| formula | case | theory | remark | result |
|---|---|---|---|---|
| a-SiO₂ (4.1 OH/nm²) | H2 adsorbed on a full inhibitor layer of CF3COOH (bound by CF3COOH + OH* → C2O2F3* + H2O; 3.4 per nm²), 1.45 nm² cell | transition-state theory on r2SCAN+rVV10 | this method missed its lab check on layers' densities and losses; one patch of a glass that a learned potential made; the slab has a lower form | Arrhenius activation energy of molecular desorption at 250 °C 0.01 eV; log10 of the prefactor of molecular desorption in s⁻¹ at 250 °C 12.7; log10 of the molecular desorption rate constant in s⁻¹ at 150 °C 12.6; log10 of the molecular desorption rate constant in s⁻¹ at 250 °C 12.6; log10 of the molecular desorption rate constant in s⁻¹ at 350 °C 12.6; log10 of the molecular desorption rate constant in s⁻¹ at 450 °C 12.6 |
| bare (100) face of TiN | tris(cyclopentadienyl)lanthanum adsorbed, 1.16 nm² cell | transition-state theory on optB88-vdW//r2SCAN+rVV10 | not checked against measurements | Arrhenius activation energy of molecular desorption at 250 °C 1.19 eV; log10 of the molecular desorption rate constant in s⁻¹ at 150 °C 4.2; log10 of the molecular desorption rate constant in s⁻¹ at 250 °C 7.0; log10 of the molecular desorption rate constant in s⁻¹ at 350 °C 8.8; log10 of the molecular desorption rate constant in s⁻¹ at 450 °C 10.1 |
| amorphous HfO2 with 6.7 F per nm² | tricarbonyl(trimethylenemethane)ruthenium adsorbed on a full inhibitor layer of butanethiol (bound by BuSH + F* → C4H9S* + HF; 4.2 per nm²), 1.19 nm² cell | transition-state theory on HSE06-D3(BJ)//r2SCAN+rVV10 | not checked against measurements; one patch of a glass that a learned potential made; the slab has a lower form; with estimated vibrations | Arrhenius activation energy of molecular desorption at 250 °C 0.57 eV; log10 of the molecular desorption rate constant in s⁻¹ at 150 °C 10.7; log10 of the molecular desorption rate constant in s⁻¹ at 250 °C 12.0; log10 of the molecular desorption rate constant in s⁻¹ at 350 °C 12.9 |
| bare ruthenium(0001) | TiBr4 adsorbed on a full inhibitor layer of aniline (bound by aniline → C6H6N* + ½ H2; 1.9 per nm²), 1.57 nm² cell | transition-state theory on rev-vdW-DF2//r2SCAN+rVV10 | not checked against measurements; with estimated vibrations | Arrhenius activation energy of molecular desorption at 400 °C 1.20 eV; log10 of the molecular desorption rate constant in s⁻¹ at 250 °C 5.9; log10 of the molecular desorption rate constant in s⁻¹ at 400 °C 8.5; log10 of the molecular desorption rate constant in s⁻¹ at 550 °C 10.1 |
| bare tungsten(110) | H2O adsorbed on a full inhibitor layer of ethanethiol (bound by EtSH → C2H5S* + ½ H2; 6.1 per nm²), 1.48 nm² cell | transition-state theory on r2SCAN+rVV10 | this method missed its lab check on layers' densities and losses | Arrhenius activation energy of molecular desorption at 250 °C 0.01 eV; log10 of the prefactor of molecular desorption in s⁻¹ at 250 °C 12.6; log10 of the molecular desorption rate constant in s⁻¹ at 150 °C 12.4; log10 of the molecular desorption rate constant in s⁻¹ at 250 °C 12.5; log10 of the molecular desorption rate constant in s⁻¹ at 350 °C 12.5; log10 of the molecular desorption rate constant in s⁻¹ at 450 °C 12.5 |